DD-r²SCAN run on zinc-blende GaAs [F-43m], N on As's site next to interstitial H, net spin 0 μB at charge +1 and 1 μB at charge 0 (remark: such values missed their lab check) finished: vertical photoionisation energy for electron release from charge state 0 = 0.87 eV, vertical transition energy for radiative hole capture, initial charge state 0 = 0.48 eV, optical ionization energy (vertical) for hole detrapping from charge +1 = 1.30 eV
r2SCAN meta-GGA run on interstitial H near the interface of HfO2 on Ga-terminated GaAs(001), 0.1 Å into the amorphous HfO2 from interface 2, the lower cation-terminated (001) face of GaAs against HfO2, bonded to 1 O at charge +1, bonded to 1 Ga + 1 Hf at charge -1 (remark: one site in one model; a metastable level in HSE06; the H stays a proton, with its electrons on the stack's own atoms; the same calculation in HSE06 missed its lab check) finished: thermodynamic charge transition level ε(0/-1) referenced to the GaAs valence band maximum = 0.24 eV
HSE06 ΔSCF on r²SCAN+rVV10 geometries run on α-cristobalite SiO2(101) with 4.9 single silanols per nm², surface O atom (bonded to Si, and to Ta of the adsorbate; 0.1 Å above the adsorbate-free surface's top heavy atom) beside the adsorbed product of the step O-Ta(NMe2)4* + NH3 → O-Ta(NH2)(NMe2)3* + HNMe2 (earlier: Ta(NMe2)5 binds at O-H and loses NMe2 as HNMe2), coverage 0.61 per nm² (remark: its lab check passed, but had no case like this; the product may have lower forms) finished: O 1s binding energy (referenced to the vacuum level of the adsorbate-free surface, calibrated to one measured line) = 536.40 eV, O 1s binding energy shift relative to the substrate peak = -1.55 eV
HSE06 hybrid DFT run on theta-Al2O3, nitrogen atom occupying an oxygen lattice site complexed with a fluorine atom occupying an oxygen lattice site (N_{O}–F_{O}), charge +1, spin 1/2, on the O site with 3 Al at a mean 1.83 Å and the O site with 3 Al at a mean 1.79 Å, about C1 symmetry, nucleus: Al with 3 O at 1.75 to 1.79 Å and 1 N at 1.84 Å, 1.84 Å from the atom with the most spin (remark: the isotropic part lacks core polarization) finished: ²⁷Al Fermi contact coupling A_iso = -32.6 MHz, b(²⁷Al) = (A_∥ − A_iso)/2 = 0.78 MHz
DD-r²SCAN run on monoclinic Ga2O3, zinc atom occupying a gallium lattice site complexed with a carbon atom occupying an oxygen lattice site (Zn_{Ga}–C_{O}), in its lowest form at each charge (remark: the pair may not be bound; its two charges lie on unlike sites or axes; not checked against measurements) finished: (0/-1) thermodynamic transition level above the valence band edge = 3.85 eV, rate of change with pressure of E_T − E_V for the (0/-1) level = 7 meV/GPa, d[E_C − ε(0/-1)]/dP = 38 meV/GPa
r2SCAN meta-GGA run on N_O near the a-SiO2/a-InGaZnO4 interface, 5.5 Å into the amorphous SiO2 from interface 1, at a site bonded to 2 Si (remark: one site in one model; a metastable level in HSE06; the same calculation in HSE06 missed its lab check) finished: (+1/0) charge transition level above the a-InGaZnO4 VBM = 0.03 eV
G0W0@ωB97X-D3(BJ)//ωB97X-D3(BJ) run on gaseous Mo(NtBu)(NH2)2, name: diamido(tert-butylimido)molybdenum (remark: not checked against measurements; a ground state's spin is unsure) finished: BE of occupied level 13 (levels counted from the highest, degeneracies grouped) = 15.4 eV, BE of occupied level 14 (levels counted from the highest, degeneracies grouped) = 16.3 eV, BE of occupied level 15 (levels counted from the highest, degeneracies grouped) = 17.6 eV, BE of occupied level 16 (levels counted from the highest, degeneracies grouped) = 22.3 eV, BE of occupied level 17 (levels counted from the highest, degeneracies grouped) = 22.7 eV, BE of occupied level 18 (levels counted from the highest, degeneracies grouped) = 25.8 eV
transition-state theory with Eckart tunneling on PBE0-D3(BJ)//ωB97X-D3(BJ) run on the gas-phase protolysis B(CH3)(NH2)2 + NH3 → B(NH2)3 + CH4 (remark: the same calculation in ωB97M-V missed its lab check on rates) finished: log10(k_∞/cm³ molecule⁻¹ s⁻¹) at 100 °C = -39.3, log10(k_∞/cm³ molecule⁻¹ s⁻¹) at 200 °C = -34.0, log10(k_∞/cm³ molecule⁻¹ s⁻¹) at 300 °C = -30.3, log10(k_∞/cm³ molecule⁻¹ s⁻¹) at 400 °C = -27.6
HSE06-D3(BJ)//r²SCAN+rVV10 with a CCSD(T) cluster correction run on Si(100)-(2×1), with one F on each dimer atom, etch step (*Ge)(*Si)SiF2 + F(g) → (*Ge)SiF3 + *Si• (F• breaking the Si-Si back bond; once the site has reacted with 1 F2; Ge in place of one of the site's Si neighbours), 1.18 nm² cell (remark: not checked against measurements; the path was followed in a higher electronic state) finished: reaction energy relative to the separated reactants = -3.98 eV
PBEsol on rescaled r²SCAN geometries run on Ir [Fm-3m], (111) cleavage through a layer of interstitial B, 3.91 B per nm² or 1 per 4 primitive cells of the plane, neutral cell, cut between atomic planes 2.22 Å apart (remark: not checked against measurements) finished: change in rigid work of separation per B atom relative to the pure crystal = -0.87 eV, σ_max of the rigid traction–separation curve (estimated at the r²SCAN peak position) = 38.3 GPa, relative change in cohesive strength vs. the pure crystal (estimated at the r2SCAN peak-stress separation) = -14.3 %
binary-encounter-Bethe (BEB) theory on G0W0 levels//ωB97X-D3(BJ) run on gaseous Zn(SiH3), name: (silyl)zinc (remark: not checked against measurements) finished: total electron-impact ionization cross section at 50 eV = 8.59 Å², total electron-impact ionization cross section at 70 eV = 8.61 Å², total electron-impact ionization cross section at 100 eV = 8.09 Å², total electron-impact ionization cross section at 200 eV = 6.37 Å², total electron-impact ionization cross section at 500 eV = 3.93 Å², total electron-impact ionization cross section at 1000 eV = 2.49 Å²
rev-vdW-DF2 run on bond-breaking step CH3CH2I* → C2H5* + I* on iodine-precovered rhodium (111), 5.0 I nm⁻², 1.01 nm² cell (remark: this method missed its lab check on clean surfaces' barriers) finished: energy barrier for the surface reaction from the adsorbed initial state = 0.71 eV, activation energy of the reverse reaction from the separately adsorbed products = 1.05 eV, ΔE_TS relative to the clean surface (gas-phase reference for both) = 1.09 eV
DFT (PBEsol) run on rutile TiO2 codoped with 1 Sc_Ti and 1 Sb_Ti per 16 f.u., lowest arrangement found, stress-free, space group Fmm2, the ideal rutile cell's axes a ≤ b (remark: the same calculation in PBEsol on the r2SCAN+rVV10 structure missed its lab check) finished: high-frequency dielectric constant along a = 6.77, b-axis optical permittivity = 6.77, optical permittivity ε_∞ along c = 7.91
HSE06+D3(BJ) run on V_O near the interface of amorphous SiO2 deposited on monolayer MoS2, 5.1 Å into the amorphous SiO2 from interface 1, at a site bonded to 2 Si, Fermi level at the VBM of monolayer MoS2, against O2 molecules (remark: one site in one model; not converged with the cell's size; not checked against measurements) finished: formation energy for a defect charge of +2 = 4.80 eV
rev-vdW-DF2 run on dissociation of adsorbed NH3 into adsorbed NH2 and H on C6H6-precovered Mo(321) (1.2 C6H6 per nm²), 1.67 nm² cell (remark: this method missed its lab check on clean surfaces' barriers) finished: energy barrier for the surface reaction from the adsorbed initial state = 0.61 eV, activation energy of the reverse reaction from the separately adsorbed products = 2.02 eV
TASK run on complex of hydrogen with silicon-site sulfur close to where Si4O5N2 meets (001)-oriented Si, 2.9 Å into the Si from interface 1 (remark: one site in one model; shallow levels aren't counted) finished: charge state of lowest formation energy with E_F at the silicon valence band edge = 1 e, stable charge q with the Fermi energy at the bottom of the Si conduction band = 0.00 e
r²SCAN+rVV10 run on W vacancy near the amorphous HfO2/monolayer WSe2 interface, 3.2 Å into the monolayer WSe2 from interface 2, at a site bonded to 6 Se (remark: one site in one model; the carrier is trapped on other atoms nearby; not converged with the cell's size; a broken-symmetry spin state; the same calculation in HSE06 missed its lab check) finished: effective correlation energy U (negative for negative-U behavior), charge state -2 = 0.33 eV, effective correlation energy U (negative for negative-U behavior), charge state -3 = 0.25 eV
optB88-vdW//rev-vdW-DF2 run on the reaction Ru(tmm)(CO)3* → Ru(tmm)(CO)2* + CO* on Ru(10-15) precovered with 8.9 O per nm², 1.69 nm² cell, tmm: trimethylenemethane (remark: the same calculation in rev-vdW-DF2 missed its lab check on clean surfaces' barriers; the layer rearranges into a higher form than its reference, and a lower one may exist; an adsorbed state may be short-lived; the layer has a lower arrangement that the search missed; the barrier may be far too high, as the path may not begin at the reactant's lowest pose; the search may have missed a lower arrangement of the layer) finished: energy barrier for the surface reaction from the adsorbed initial state = 0.43 eV
rev-vdW-DF2//r²SCAN+rVV10 run on germanium (100)-(2×1) with a single hydrogen on each dimer atom, after 6.3 H per nm² are replaced by fluorine, removal of one surface atom as GeF(g), 1.28 nm² cell (remark: not checked against measurements; an upper bound) finished: E_rem, lowest value among the sites found, any ligands sourced from the surface = 3.49 eV
DFT (PBEsol) run on Al [Fm-3m], substitutional Fe on the Al site at the 1/2⟨110⟩ 60° dislocation, Burgers vector 1/2⟨110⟩, line along ⟨110⟩, glide plane (111), one defect per 8.5 Å of line finished: nearest-neighbor distance of Fe at the dislocation core = 2.56 Å, Loewdin partial charge of the iron atom at the dislocation core = 0.44 e, distance of the lowest-energy site from the dislocation core centre = 2.9 Å, Voronoi excess volume of its most favourable core site before segregation = -2.3 %
ωB97X-D3(BJ) run on intermediate in the gas-phase ligand metathesis AlF3 + BBr3 → AlBrF2 + BBr2F, singlet, with both the old and the new bonds finished: B–F separation for the bond created by the reaction = 1.50 Å, Mayer bond order of the B–F bond formed in the reaction = 0.72
HSE06 hybrid DFT run on near-interface Ga_As in an Al2O3/GaAs(001) stack with an As-terminated GaAs surface, 1.5 Å into the GaAs from interface 2, the lower As-terminated (001) face of GaAs against Al2O3, at a site bonded to 1 Al + 1 As + 2 Ga, Fermi level at the VBM of GaAs, against α-Ga and grey As (remark: one site in one model; includes a wider rearrangement of the stack; a hybrid's energy for a metal is a doubtful reference; not checked against measurements) finished: formation energy for a defect charge of 0 = 1.15 eV
r2SCAN meta-GGA run on MgO, carbon atom occupying an oxygen lattice site (C_{O}), net spin 3 μB at charge +1 and 2 μB at charge 0 (remark: the carrier changes its orbital on the way; such barriers missed their lab check, and real ones can be far lower) finished: Marcus barrier for electron capture in charge state +1 = 1.68 eV, classical thermal barrier for hole capture from the 1D configuration-coordinate model, starting charge state 0 = 0.14 eV, Marcus barrier for hole capture in charge state 0 = 0.11 eV
DD-r²SCAN + one-dimensional multiphonon theory with HSE06 coupling run on monoclinic HfO2 [P21/c], Si on Hf's site next to Si on Hf's site, net spin 1 μB at charge +1 and 0 μB at charge 0 (remark: the host also self-traps holes; from an extrapolated curve; such values missed their lab check badly, and real capture can be far faster) finished: direct NMP hole capture cross section, 300 K, charge state 0 = 2.4e-15 cm²
HISS run on cubic Y2O3, calcium atom occupying an yttrium lattice site (Ca_{Y}), on the Y site with 6 O neighbours at a mean 2.28 Å, net spin 1 μB at charge 0 and 0 μB at charge -1 (remark: the same atoms are lower as another defect; the host also self-traps holes; such values missed their lab check) finished: optical ionization energy (vertical) for hole detrapping from charge 0 = 2.61 eV
PBEsol on r²SCAN geometries run on Ru2Al3 [I4/mmm], vacancy-mediated migration of tin, on Al's site, paired with a vacancy of Al (remark: not checked against measurements) finished: solute–vacancy binding energy (positive = attractive) = 0.44 eV
r2SCAN meta-GGA run on a-InZnO (In:Zn = 1:3), In atom (bonded to 5 O; 3.26 Å from the defect) at an O vacancy (charge +2; the missing O was bonded to 1 In and 3 Zn; nearest metals Zn at 2.1 Å, Zn at 2.1 Å, In at 2.5 Å, Zn at 2.8 Å and In at 3.3 Å) (remark: such values missed their lab check, which had only other elements; a learned potential made the glass) finished: ¹¹⁵In quadrupole coupling C_Q (eQV_zz/h) = -89 MHz, EFG tensor asymmetry = 0.65
r2SCAN meta-GGA run on amorphous 1:3:6 indium-gallium-zinc oxide, O atom (bonded to 2 Ga and 1 Zn; to 2 Ga and 2 Zn without the defect; 3.24 Å from the defect) at an O vacancy (charge 0; the missing O was bonded to 1 Ga and 3 Zn; nearest metals Zn at 1.7 Å, Zn at 1.7 Å, Zn at 1.9 Å, Ga at 2.1 Å and Ga at 3.3 Å) (remark: such values missed their lab check; a learned potential made the glass) finished: oxygen-17 quadrupolar coupling C_Q = 3.95 MHz, EFG tensor asymmetry = 0.42
DD-PBE0 on HSE06 geometries run on hexagonal La2O3 [P-3m1], vacancy on the oxygen sublattice complexed with an aluminum atom occupying a lanthanum lattice site (V_{O}–Al_{La}), charge -1, spin 1/2, on the O site with 4 La at a mean 2.39 Å, about Cs symmetry, nucleus: La with 7 O at 2.36 to 2.83 Å, 3.79 Å from the atom with the most spin, mean of 2 alike finished: Voronoi atomic spin population ρ = 0.027 electrons
r2SCAN meta-GGA run on an SnS-type monolayer of SnSiS2 (Si and S above, Sn and S below), in a form with the polar displacement along the diagonal, on its own relaxed lattice (remark: not checked against measurements; the gap closes away from the polar form, so it's sensitive to the k-mesh) finished: total energy with respect to the polar structure = 203.49 meV per 4-atom cell
PBEsol on HSE06 geometries run on rutile (TiO2), silver atom occupying a titanium lattice site (Ag_{Ti}), charge 0, spin 1/2, about D2h symmetry, nucleus: Ti with 6 O at 1.90 to 2.01 Å, 3.6 Å from the atom with the most spin, mean of 4 alike (remark: hardly checked against measurements for such a metal; this charge is never the stable one) finished: isotropic hyperfine parameter a for ⁴⁷Ti = 0.43 MHz, ⁴⁷Ti anisotropic hyperfine coupling b (A∥ = a + 2b) = -0.71 MHz
HSE06 hybrid DFT run on InSb, ruthenium atom occupying an indium lattice site (Ru_{In}) (remark: an unsure finite-size correction; unreliable, as a larger cell changes the relaxation energy greatly; this method missed its lab check on levels) finished: lattice relaxation energy for hole capture by the 0 charge state = 0.17 eV, mean phonon energy E_ph for capture of a hole by the 0 charge state = 15 meV